Au5InSn6 [P-3m1], Zn substituting for Sn (site 3 of 3), 1 in 18; PBEsol; DOS within ~0.4 eV of EF 0.397 states/eV per atom
La2AgZn [Pm, No. 6]; PET-MAD-S 1.6 (machine-learned potential) (remark: doubtful: it relaxed to a cell whose proportions differ from the given one's by over 8%); atomic volume 27.8 Å^3/atom
WMo2VTe8 [Pmm2], neutral V-on-Te antisite (site 2 of 4), 24-atom cell, from the pure elements; vdW-DF-cx (remark: doubtful: it includes the strain energy of another functional's geometry); defect formation energy 3.42 eV
Co2FeAl [Fm-3m], Pt substituting for Co, 1 in 16; HISS (remark: doubtful); DOS within ~0.4 eV of EF 0.318 states/eV per atom; spin polarization around the Fermi energy -18.96 %
V3Al [Pm-3n], Ru substituting for Al, 1 in 8; r²SCAN+rVV10; DOS within ~0.4 eV of EF 1.201 states/eV per atom; spin polarization around the Fermi energy -6.76 %; net spin magnetic moment per cell 7.557 μ_B; maximum site-projected spin moment 0.299 μ_B
Cu2O3 [Fdd2, No. 43], Pd(Cu) center, 1 out of 12; r²SCAN+rVV10; energy of substitution 0.61 eV
ZrRuCoGa [F-43m, No. 216], neutral V(Ga) center, 32 atoms/cell; LDA; DOS within ~0.4 eV of EF 0.585 states/eV per atom
(100) TiMo2Al2 surface [P4/mbm, No. 127], 6.7 Å thick layer; rev-vdW-DF2; DOS within ~0.2 eV of EF 0.894 states/eV per atom
Y2ScInN4 [Cmmm, No. 65], neutral V(In) center, 32-atom supercell, referenced to the pure elements; SCAN+rVV10 (remark: doubtful: it includes the strain energy of another functional's geometry); defect formation energy 4.67 eV
HfSn2S6 [P-3m1, No. 164], As(S) center (site 1 of 3), 1 out of 24; PET-OMat-S+D3(BJ) (machine-learned potential); energy of substitution 1.96 eV
(110) InGa2Sb3 surface [Cmc2_1, No. 36], 8.6 Å thick layer; vdW-DF-cx; VBM depth below vacuum 4.65 eV
chalcostibite CuSbS2, Pt(Cu) center, 1 out of 8; r²SCAN+D3(BJ); energy of substitution 1.12 eV
Cs2MoOBr5 [I4mm], (100) surface, 11.2 Å film; PBEsol; VBM depth below vacuum 5.27 eV
ZrTi2Ni4Ge4 [Imm2, No. 44]; r²SCAN; atomic volume 14.2 Å^3/atom
(010) Y2NiGe surface [P2_1/m, No. 11], 8.2 Å thick layer; PBEsol; DOS within ~0.2 eV of EF 0.537 states/eV per atom
ScV3Ru4 [P4/mmm, No. 123], Ti(V) center (site 2 of 3), 1 out of 12; r²SCAN; energy of substitution -1.17 eV